formula, space group, system, theory, remark, classical barrier for electron capture at charge state +1 (configuration-coordinate diagram) [eV]
o-HfO2, Pca2_1, "point defect Ta_Hf, net spin 0 μB at charge +1 and 1 μB at charge 0", r2SCAN, "from an extrapolated curve; such barriers missed their lab check, and real ones can be far lower", 0.02